{"compound": "CrMoN2", "space_group": "P-3m1", "system": "-0.5% biaxial strain in the (10-10) plane", "method": "MACE-MPA-0 (machine-learned potential)", "average volume per atom [Å3/atom]": 9.2}
{"compound": "Sr2TiNbO6", "space_group": "P4/mmm", "system": "-2% biaxial strain in the (001) plane", "method": "PBE", "density of states within about 0.2 eV of the Fermi energy [states/eV per atom]": 0.195, "strain energy Es [meV atom⁻¹]": 13.23, "mean in-plane stress (negative in compression) [GPa]": -8.279}
{"compound": "ordered Sn0.25Ge0.75O2", "space_group": "Cmmm", "method": "SevenNet-0 (machine-learned potential)", "average volume per atom [Å3/atom]": 10.4}
{"compound": "CuGaO4Si", "space_group": "Cc", "system": "under biaxial strain of -1% in the (001) plane", "method": "r2SCAN", "electron band mass [mₑ]": 1.05}